Relaxed structures from a DFT study of interstitial H at the threading edge (a-type) dislocation in AlN (P63mc)

They can include metastable forms and reference structures, such as a clean host or a free molecule. Learned potentials proposed many of the starting structures, and made any amorphous part.

The defect in the dipole's cell (Al340HN340, charge +1), relaxed in r2SCAN:
681
Lattice="26.4386 0 -0.0002 1.6211 26.9622 -0.0001 0 0 9.9566" pbc="T T T"
Al 25.135 16.312 0
Al 21.046 19.159 0.001
Al 26.345 19.275 0.004
Al 23.617 18.78 0.068
H 20.571 21.474 1.45
N 8.996 9.064 1.817
N 22.238 16.206 1.839
N 18.889 0.213 1.897
N 22.157 0.157 1.897
N 25.448 0.237 1.897
N 2.338 0.405 1.896
N 15.569 0.386 1.895
N 5.665 0.583 1.897
N 12.252 0.578 1.897
N 8.96 0.666 1.898
N 20.547 2.83 1.892
N 23.782 2.828 1.893
N 0.611 2.918 1.894
N 17.299 2.92 1.895
N 3.927 3.085 1.895
N 13.997 3.097 1.895
N 7.29 3.297 1.898
N 10.643 3.309 1.899
N 18.993 5.532 1.89
N 22.174 5.482 1.888
N 25.361 5.512 1.89
N 2.146 5.628 1.894
N 15.786 5.66 1.895
N 5.439 5.843 1.902
N 12.502 5.881 1.903
N 8.985 6.25 1.929
N 20.659 8.196 1.881
N 23.724 8.177 1.881
N 17.62 8.309 1.881
N 26.78 8.258 1.881
N 3.344 8.442 1.878
N 14.638 8.499 1.877
N 6.226 8.73 1.854
N 11.773 8.777 1.852
N 22.204 10.88 1.873
N 25.192 10.918 1.874
N 19.227 10.978 1.875
N 1.702 11.098 1.876
N 16.295 11.183 1.877
N 4.606 11.354 1.87
N 13.392 11.408 1.869
N 7.498 11.616 1.855
N 10.493 11.634 1.854
N 20.743 13.625 1.866
N 23.695 13.57 1.866
N 26.614 13.749 1.875
N 17.845 13.874 1.878
N 3.077 14.007 1.876
N 14.925 14.077 1.875
N 6.001 14.23 1.869
N 8.996 14.315 1.866
N 11.993 14.26 1.869
N 25.11 16.375 1.873
N 19.394 16.56 1.88
N 1.547 16.663 1.88
N 16.465 16.754 1.878
N 4.486 16.871 1.877
N 13.51 16.915 1.876
N 7.483 16.983 1.874
N 10.506 16.996 1.874
N 23.608 18.981 1.868
N 21.055 19.224 1.879
N 26.364 19.302 1.882
N 18.101 19.426 1.884
N 2.875 19.503 1.881
N 5.909 19.627 1.881
N 15.106 19.561 1.883
N 8.982 19.68 1.881
N 12.058 19.657 1.882
N 23.961 21.768 1.895
N 27.339 22.025 1.894
N 16.93 22.134 1.902
N 4.155 22.2 1.891
N 7.363 22.306 1.889
N 10.547 22.332 1.889
N 13.725 22.276 1.89
N 22.111 24.432 1.914
N 25.462 24.501 1.905
N 18.777 24.639 1.907
N 2.377 24.698 1.897
N 15.453 24.836 1.896
N 5.683 24.867 1.894
N 8.947 24.964 1.894
N 12.19 24.955 1.895
N 20.152 21.917 2.258
Al 18.908 2.027 2.472
Al 22.162 1.973 2.471
Al 25.432 2.044 2.473
Al 2.301 2.201 2.474
Al 15.613 2.191 2.47
Al 5.638 2.386 2.474
Al 12.286 2.388 2.472
Al 8.966 2.482 2.473
Al 20.572 4.632 2.474
Al 23.773 4.629 2.474
Al 0.558 4.714 2.475
Al 17.362 4.723 2.474
Al 3.83 4.874 2.478
Al 14.102 4.892 2.476
Al 7.183 5.086 2.5
Al 10.742 5.107 2.493
Al 19.102 7.33 2.478
Al 22.186 7.277 2.477
Al 25.279 7.307 2.478
Al 1.912 7.419 2.481
Al 16.054 7.456 2.479
Al 4.915 7.61 2.482
Al 13.073 7.648 2.481
Al 7.752 7.919 2.486
Al 10.263 7.951 2.491
Al 20.688 9.985 2.477
Al 23.71 9.963 2.478
Al 26.72 10.048 2.478
Al 17.699 10.104 2.477
Al 3.239 10.237 2.477
Al 14.762 10.301 2.475
Al 6.14 10.508 2.471
Al 11.865 10.55 2.471
Al 9 10.763 2.469
Al 22.205 12.652 2.476
Al 25.2 12.692 2.478
Al 19.228 12.761 2.476
Al 1.702 12.887 2.477
Al 16.317 12.983 2.474
Al 4.608 13.141 2.474
Al 13.402 13.195 2.473
Al 7.519 13.366 2.475
Al 10.482 13.383 2.474
Al 23.712 15.317 2.481
Al 20.726 15.384 2.476
Al 26.633 15.525 2.483
Al 17.86 15.673 2.475
Al 3.083 15.797 2.477
Al 14.936 15.868 2.475
Al 6.015 16.003 2.476
Al 11.986 16.033 2.475
Al 8.998 16.084 2.475
Al 22.231 17.907 2.473
Al 25.087 18.13 2.504
Al 19.501 18.373 2.465
Al 1.474 18.454 2.482
Al 16.552 18.545 2.472
Al 4.431 18.654 2.477
Al 13.552 18.698 2.476
Al 7.46 18.762 2.475
Al 10.513 18.776 2.474
Al 22.602 20.487 2.509
Al 25.806 21.032 2.462
Al 18.452 21.173 2.526
Al 2.598 21.272 2.47
Al 15.272 21.345 2.463
Al 5.793 21.408 2.472
Al 12.115 21.442 2.471
Al 8.961 21.464 2.472
Al 23.813 23.597 2.471
Al 20.389 23.716 2.512
Al 27.2 23.811 2.472
Al 17.054 23.931 2.463
Al 4.074 23.986 2.472
Al 7.336 24.095 2.472
Al 10.563 24.124 2.472
Al 13.788 24.068 2.471
Al 22.134 26.283 2.464
Al 25.439 26.324 2.471
Al 2.333 26.494 2.473
Al 18.812 26.454 2.457
Al 15.491 26.639 2.469
Al 5.657 26.663 2.472
Al 8.947 26.765 2.472
Al 12.208 26.759 2.471
N 7.719 7.834 4.34
N 10.293 7.853 4.341
N 9.002 10.733 4.326
N 10.476 13.364 4.35
N 22.239 17.858 4.326
N 18.907 2.045 4.384
N 22.163 1.991 4.382
N 25.433 2.067 4.383
N 2.302 2.229 4.384
N 15.609 2.222 4.382
N 5.643 2.414 4.388
N 12.282 2.414 4.388
N 8.967 2.505 4.389
N 20.574 4.643 4.378
N 23.772 4.642 4.378
N 0.554 4.732 4.379
N 17.367 4.736 4.38
N 3.826 4.896 4.384
N 14.107 4.912 4.383
N 7.204 5.122 4.391
N 10.733 5.135 4.391
N 19.108 7.327 4.369
N 22.187 7.279 4.37
N 25.275 7.308 4.369
N 1.899 7.414 4.367
N 16.07 7.444 4.367
N 4.885 7.587 4.361
N 13.107 7.621 4.361
N 20.685 9.976 4.365
N 23.711 9.957 4.365
N 26.725 10.037 4.365
N 17.693 10.088 4.365
N 3.245 10.22 4.364
N 14.759 10.279 4.364
N 6.145 10.481 4.353
N 11.862 10.52 4.351
N 22.202 12.641 4.36
N 19.213 12.74 4.361
N 25.211 12.678 4.361
N 1.716 12.87 4.365
N 16.305 12.961 4.365
N 4.622 13.121 4.362
N 13.39 13.173 4.361
N 7.528 13.347 4.35
N 23.719 15.297 4.354
N 20.71 15.358 4.353
N 26.638 15.513 4.365
N 17.848 15.651 4.366
N 3.09 15.78 4.367
N 14.925 15.849 4.366
N 6.021 15.989 4.362
N 11.979 16.019 4.362
N 8.998 16.073 4.36
N 25.06 18.117 4.366
N 19.485 18.338 4.354
N 1.455 18.44 4.372
N 16.548 18.531 4.368
N 4.423 18.647 4.371
N 13.55 18.69 4.372
N 7.456 18.76 4.369
N 10.51 18.773 4.369
N 22.594 20.543 4.436
N 25.775 21.046 4.398
N 2.58 21.28 4.388
N 15.265 21.349 4.376
N 5.784 21.417 4.381
N 12.114 21.448 4.378
N 8.958 21.472 4.378
N 23.819 23.607 4.398
N 27.195 23.833 4.389
N 4.07 24.008 4.385
N 17.04 23.957 4.384
N 7.336 24.114 4.383
N 10.563 24.14 4.382
N 13.786 24.085 4.384
N 22.134 26.299 4.384
N 25.44 26.346 4.388
N 2.333 26.523 4.385
N 18.802 26.499 4.373
N 5.659 26.69 4.386
N 15.487 26.669 4.385
N 8.949 26.788 4.385
N 12.207 26.781 4.385
N 18.426 21.186 4.472
N 20.364 23.769 4.469
Al 5.429 5.853 4.939
Al 12.514 5.891 4.935
Al 8.99 6.308 4.859
Al 8.999 9.005 4.939
Al 18.881 0.246 4.957
Al 22.162 0.192 4.958
Al 25.458 0.273 4.961
Al 2.344 0.44 4.962
Al 15.554 0.434 4.959
Al 5.668 0.611 4.96
Al 12.243 0.609 4.96
Al 8.958 0.689 4.959
Al 0.615 2.947 4.959
Al 17.296 2.948 4.958
Al 20.548 2.854 4.96
Al 23.786 2.853 4.96
Al 3.929 3.115 4.958
Al 13.992 3.128 4.956
Al 7.291 3.328 4.952
Al 10.64 3.336 4.951
Al 18.998 5.543 4.958
Al 22.175 5.494 4.96
Al 25.36 5.526 4.959
Al 2.138 5.642 4.955
Al 15.795 5.671 4.953
Al 20.659 8.192 4.963
Al 23.724 8.175 4.963
Al 17.621 8.299 4.963
Al 26.78 8.253 4.964
Al 3.34 8.428 4.963
Al 14.644 8.481 4.962
Al 6.231 8.697 4.953
Al 11.768 8.739 4.953
Al 22.202 10.866 4.967
Al 25.201 10.904 4.967
Al 19.217 10.959 4.965
Al 1.715 11.079 4.965
Al 16.284 11.159 4.963
Al 4.621 11.329 4.961
Al 13.379 11.382 4.961
Al 7.512 11.586 4.958
Al 10.483 11.604 4.958
Al 23.701 13.545 4.971
Al 20.728 13.597 4.968
Al 26.63 13.726 4.968
Al 17.826 13.843 4.963
Al 3.097 13.982 4.965
Al 14.908 14.05 4.964
Al 6.018 14.207 4.963
Al 11.979 14.237 4.963
Al 8.997 14.297 4.961
Al 22.23 16.165 4.973
Al 25.114 16.345 4.975
Al 19.379 16.516 4.96
Al 1.56 16.639 4.971
Al 16.449 16.727 4.967
Al 4.497 16.853 4.968
Al 13.498 16.896 4.967
Al 7.487 16.971 4.965
Al 10.501 16.984 4.965
Al 23.559 18.935 4.992
Al 21.06 19.096 4.97
Al 26.342 19.282 4.983
Al 18.094 19.372 4.983
Al 2.864 19.49 4.974
Al 5.904 19.623 4.969
Al 15.099 19.551 4.97
Al 8.979 19.678 4.967
Al 12.052 19.653 4.968
Al 24.006 21.791 4.979
Al 27.344 22.046 4.973
Al 4.155 22.216 4.969
Al 16.854 22.174 4.979
Al 7.362 22.319 4.966
Al 10.542 22.343 4.965
Al 13.709 22.288 4.966
Al 22.141 24.487 4.963
Al 25.48 24.542 4.963
Al 2.385 24.732 4.966
Al 18.704 24.731 4.962
Al 5.687 24.894 4.964
Al 15.43 24.874 4.965
Al 8.947 24.985 4.963
Al 12.182 24.977 4.963
Al 19.948 22.082 5.12
N 6.226 8.73 6.833
N 11.772 8.778 6.831
N 8.996 9.064 6.796
N 4.606 11.354 6.848
N 13.391 11.408 6.847
N 7.498 11.616 6.833
N 10.492 11.634 6.832
N 20.741 13.624 6.845
N 23.693 13.57 6.846
N 6.001 14.23 6.847
N 8.995 14.315 6.845
N 11.992 14.26 6.847
N 22.233 16.208 6.832
N 25.107 16.373 6.848
N 21.019 19.212 6.828
N 18.884 0.21 6.877
N 22.162 0.168 6.874
N 25.45 0.24 6.875
N 2.338 0.406 6.874
N 15.559 0.404 6.874
N 5.664 0.583 6.875
N 12.247 0.583 6.876
N 8.959 0.667 6.877
N 20.548 2.831 6.871
N 23.784 2.831 6.871
N 0.612 2.92 6.872
N 17.298 2.922 6.872
N 3.927 3.086 6.874
N 13.993 3.102 6.874
N 7.289 3.298 6.877
N 10.641 3.311 6.877
N 18.993 5.533 6.868
N 22.174 5.482 6.867
N 25.362 5.513 6.868
N 2.146 5.629 6.873
N 15.786 5.661 6.873
N 5.439 5.843 6.88
N 12.5 5.883 6.881
N 8.985 6.25 6.907
N 20.659 8.196 6.859
N 23.724 8.177 6.859
N 17.619 8.308 6.859
N 26.78 8.259 6.859
N 3.344 8.442 6.856
N 14.638 8.499 6.856
N 22.204 10.88 6.852
N 25.192 10.919 6.853
N 19.226 10.978 6.853
N 1.702 11.098 6.854
N 16.295 11.182 6.855
N 26.613 13.749 6.852
N 17.843 13.871 6.856
N 3.077 14.007 6.855
N 14.923 14.074 6.853
N 19.387 16.555 6.853
N 1.547 16.664 6.86
N 16.457 16.748 6.856
N 4.486 16.871 6.855
N 13.507 16.914 6.855
N 7.482 16.983 6.853
N 10.504 16.996 6.853
N 23.593 18.994 6.866
N 26.36 19.305 6.864
N 18.073 19.387 6.852
N 2.873 19.502 6.859
N 5.907 19.627 6.859
N 15.098 19.564 6.863
N 8.98 19.68 6.859
N 12.053 19.658 6.86
N 23.978 21.781 6.901
N 27.335 22.024 6.883
N 4.153 22.199 6.872
N 16.857 22.163 6.871
N 7.361 22.306 6.868
N 10.542 22.333 6.868
N 13.709 22.279 6.87
N 22.138 24.47 6.869
N 25.467 24.509 6.881
N 2.377 24.699 6.876
N 18.711 24.701 6.861
N 15.438 24.849 6.875
N 5.682 24.867 6.873
N 8.945 24.965 6.872
N 12.185 24.958 6.873
N 20.054 22.02 6.999
Al 22.533 20.499 7.349
Al 18.908 2.03 7.45
Al 6.14 10.508 7.449
Al 11.865 10.55 7.449
Al 9 10.763 7.447
Al 22.228 17.922 7.438
Al 25.784 21.032 7.44
Al 18.338 21.149 7.399
Al 2.593 21.271 7.448
Al 23.824 23.609 7.443
Al 27.198 23.812 7.449
Al 20.364 23.879 7.365
Al 25.443 26.329 7.449
Al 22.166 1.98 7.451
Al 25.433 2.046 7.451
Al 2.301 2.201 7.452
Al 15.608 2.201 7.453
Al 5.638 2.386 7.453
Al 12.284 2.392 7.452
Al 8.965 2.483 7.452
Al 20.572 4.633 7.452
Al 23.774 4.631 7.453
Al 0.558 4.715 7.454
Al 17.362 4.724 7.453
Al 3.83 4.875 7.457
Al 14.1 4.896 7.455
Al 7.183 5.086 7.478
Al 10.741 5.108 7.473
Al 19.102 7.33 7.456
Al 22.186 7.278 7.455
Al 25.279 7.308 7.456
Al 1.912 7.42 7.459
Al 16.053 7.456 7.458
Al 4.915 7.61 7.461
Al 13.072 7.649 7.459
Al 7.752 7.919 7.464
Al 10.263 7.951 7.469
Al 20.688 9.984 7.456
Al 23.709 9.963 7.456
Al 26.72 10.048 7.457
Al 17.698 10.104 7.456
Al 3.239 10.238 7.455
Al 14.761 10.3 7.453
Al 22.204 12.652 7.454
Al 25.2 12.692 7.456
Al 19.227 12.76 7.455
Al 1.702 12.887 7.454
Al 16.316 12.982 7.453
Al 4.608 13.141 7.452
Al 13.401 13.193 7.451
Al 7.519 13.366 7.453
Al 10.481 13.383 7.453
Al 23.712 15.319 7.457
Al 20.72 15.384 7.452
Al 26.631 15.526 7.454
Al 17.855 15.669 7.453
Al 3.083 15.798 7.456
Al 14.931 15.863 7.454
Al 6.014 16.003 7.455
Al 11.984 16.032 7.454
Al 8.997 16.083 7.454
Al 25.071 18.132 7.455
Al 19.485 18.36 7.45
Al 1.468 18.455 7.459
Al 16.532 18.531 7.462
Al 4.429 18.655 7.455
Al 13.546 18.697 7.454
Al 7.458 18.762 7.453
Al 10.51 18.775 7.453
Al 15.242 21.345 7.463
Al 5.791 21.407 7.45
Al 12.107 21.442 7.453
Al 8.958 21.464 7.451
Al 17.029 23.948 7.459
Al 4.073 23.986 7.451
Al 7.335 24.095 7.451
Al 10.56 24.125 7.451
Al 13.78 24.071 7.452
Al 22.148 26.303 7.452
Al 2.333 26.494 7.451
Al 18.791 26.484 7.46
Al 15.484 26.648 7.452
Al 5.657 26.663 7.451
Al 8.946 26.766 7.451
Al 12.206 26.761 7.451
Al 20.345 21.871 8.99
N 19.108 7.326 9.348
N 22.186 7.278 9.348
N 25.274 7.308 9.348
N 1.898 7.414 9.346
N 16.07 7.444 9.346
N 4.885 7.586 9.339
N 13.107 7.619 9.339
N 7.719 7.834 9.318
N 10.293 7.852 9.319
N 20.685 9.976 9.343
N 23.71 9.958 9.343
N 26.725 10.037 9.343
N 17.694 10.088 9.344
N 3.246 10.218 9.342
N 14.759 10.278 9.342
N 6.146 10.481 9.331
N 11.863 10.52 9.33
N 9.003 10.733 9.304
N 22.202 12.644 9.338
N 19.215 12.744 9.34
N 25.21 12.68 9.34
N 1.72 12.865 9.342
N 16.305 12.961 9.344
N 4.623 13.121 9.34
N 13.391 13.174 9.339
N 7.529 13.347 9.329
N 10.477 13.364 9.328
N 23.717 15.305 9.332
N 20.713 15.368 9.329
N 26.652 15.498 9.339
N 17.85 15.649 9.344
N 3.094 15.78 9.345
N 14.93 15.852 9.345
N 6.023 15.99 9.34
N 11.981 16.021 9.34
N 8.999 16.074 9.338
N 22.237 17.912 9.305
N 25.097 18.079 9.328
N 19.499 18.325 9.342
N 1.459 18.44 9.35
N 4.424 18.648 9.349
N 7.458 18.76 9.348
N 10.515 18.774 9.348
N 22.055 20.814 9.25
N 18.537 21.161 9.301
N 20.424 23.732 9.291
N 18.906 2.04 9.361
N 22.163 1.989 9.362
N 25.433 2.067 9.361
N 2.302 2.228 9.362
N 15.614 2.208 9.364
N 5.643 2.413 9.367
N 12.285 2.409 9.367
N 8.968 2.503 9.367
N 20.573 4.642 9.356
N 23.772 4.642 9.356
N 0.554 4.731 9.357
N 17.367 4.733 9.358
N 3.826 4.896 9.362
N 14.109 4.908 9.363
N 7.204 5.122 9.369
N 10.734 5.133 9.37
N 16.567 18.536 9.356
N 13.56 18.693 9.35
N 25.709 21.029 9.381
N 2.566 21.278 9.367
N 5.782 21.417 9.359
N 12.127 21.449 9.359
N 15.31 21.351 9.371
N 8.961 21.473 9.357
N 23.812 23.628 9.373
N 27.186 23.83 9.367
N 17.071 23.939 9.371
N 4.068 24.007 9.364
N 7.336 24.114 9.361
N 10.567 24.139 9.361
N 13.796 24.082 9.363
N 22.136 26.295 9.372
N 25.44 26.348 9.366
N 2.332 26.521 9.364
N 18.817 26.453 9.373
N 5.659 26.69 9.364
N 15.494 26.657 9.365
N 8.95 26.787 9.364
N 12.21 26.778 9.364
Al 8.989 6.308 9.837
Al 18.882 0.24 9.938
Al 22.161 0.189 9.94
Al 25.457 0.274 9.94
Al 2.344 0.439 9.94
Al 15.567 0.409 9.941
Al 5.668 0.61 9.939
Al 12.248 0.602 9.938
Al 8.96 0.687 9.937
Al 0.615 2.947 9.938
Al 17.297 2.944 9.937
Al 20.547 2.852 9.938
Al 23.785 2.853 9.939
Al 3.929 3.115 9.936
Al 13.996 3.121 9.935
Al 7.291 3.327 9.93
Al 10.642 3.334 9.93
Al 18.997 5.542 9.937
Al 22.175 5.493 9.938
Al 25.359 5.526 9.937
Al 2.138 5.642 9.933
Al 15.796 5.67 9.932
Al 5.429 5.853 9.917
Al 12.516 5.888 9.914
Al 20.659 8.192 9.941
Al 23.724 8.175 9.942
Al 17.622 8.299 9.941
Al 26.779 8.253 9.942
Al 3.341 8.427 9.941
Al 14.645 8.48 9.94
Al 6.231 8.697 9.932
Al 11.768 8.738 9.931
Al 8.999 9.004 9.917
Al 22.202 10.867 9.945
Al 25.2 10.904 9.945
Al 19.217 10.961 9.944
Al 1.717 11.076 9.944
Al 16.284 11.159 9.941
Al 4.622 11.329 9.939
Al 13.379 11.382 9.939
Al 7.512 11.586 9.937
Al 10.483 11.604 9.937
Al 23.699 13.547 9.949
Al 20.73 13.603 9.945
Al 26.636 13.717 9.947
Al 17.827 13.844 9.942
Al 3.099 13.981 9.943
Al 14.909 14.051 9.942
Al 6.019 14.207 9.941
Al 11.98 14.238 9.941
Al 8.998 14.298 9.939
Al 22.227 16.182 9.941
Al 19.378 16.518 9.944
Al 1.565 16.637 9.948
Al 16.456 16.73 9.947
Al 4.499 16.853 9.947
Al 13.501 16.897 9.946
Al 7.488 16.971 9.944
Al 10.503 16.985 9.944
Al 18.13 19.4 9.949
Al 5.905 19.623 9.948
Al 8.981 19.678 9.945
Al 12.059 19.653 9.947
Al 23.949 21.836 9.945
Al 27.327 22.045 9.948
Al 4.151 22.216 9.946
Al 7.362 22.318 9.944
Al 10.549 22.342 9.944
Al 13.734 22.285 9.947
Al 22.112 24.468 9.938
Al 25.477 24.547 9.945
Al 18.784 24.634 9.945
Al 2.382 24.73 9.944
Al 5.686 24.893 9.943
Al 15.451 24.856 9.944
Al 8.949 24.984 9.941
Al 12.189 24.974 9.942
Al 2.865 19.49 9.953
Al 15.114 19.552 9.952
Al 16.971 22.146 9.951
